## Co (space group Fm-3m), Mn_Co center, 1 in 27
DFT (r2SCAN) results
electronic DOS in a window of about ±0.4 eV centered on the Fermi energy: 0.718 states/eV per atom
spin polarisation of the electronic states near the Fermi level: -61.03 %
total magnetization of the cell: 51.81 μ_B
maximum atom-resolved spin moment: 3.414 μ_B

## B2CTe (space group P3m1), two-dimensional (2D) nanosheet, 5 layers
vdW-DF2 results
theoretical energy gap: 0.00 eV